Calculated properties

monoclinic ordered MgSiAs0.5P1.5(30-1) [C2], P termination above Mg2Si2AsP
functional: r²SCAN
occupied surface-state energy relative to the VBM: 0.28 eV
onset of empty surface states below the bulk CB edge: 0.39 eV
mean tensile surface stress (τ_11 + τ_22)/2: 0.5 N/m

orthorhombic I2O6Pd [Pbca], Cu_i defect
functional: r2SCAN+rVV10 with HSE06 band edges
no. of unpaired e⁻ (charge +2): 1
no. of unpaired e⁻ (charge +1): 0.00
no. of unpaired e⁻ (charge 0): 1

tetragonal AgInMg2Te4 [I-42m], F_Te defect, optimal growth conditions for forming the defect
functional: r2SCAN+rVV10 with HSE06 band edges
formation energy ΔE_f with the Fermi level at the center of the bandgap: 2.03 eV

monoclinic BaCa5Te6 [C2/m], Ca_Ba defect, optimal growth conditions for forming the defect
functional: r2SCAN+rVV10 with HSE06 band edges
remark: Its formation energy is below zero at every Fermi level, so either the crystal takes up this defect in bulk, or a competing phase that would limit it isn't listed
formation energy at the VBM for charge state 0: -0.34 eV

tetragonal ordered ZnSn0.5Ge0.5As2 [I-4], neutral V_Sn defect, Sn-rich growth conditions
functional: r²SCAN
remark: ends as As on Sn's site beside a vacancy of As
formation enthalpy: 2.12 eV

orthorhombic F3Y [Pnma], Ca_Y defect
functional: DD-RSH-CAM
remark: further charges may be stable
(0/-1) defect level above the top of the valence band: 3.38 eV
(0/-1) defect level below the bottom of the conduction band: 10.18 eV

orthorhombic CrOS6Y4(010) [Pmn21], 2 S termination above Y and YO, from the bulk band edges
functional: HSE06
ionisation energy: 5.39 eV

hexagonal Rb3Sb [P63/mmc], H_i defect
functional: r2SCAN+rVV10 with HSE06 band edges
remark: further charges may be stable
(+1/-1) defect level above the top of the valence band: 0.55 eV
(+1/-1) defect level below the bottom of the conduction band: 0.10 eV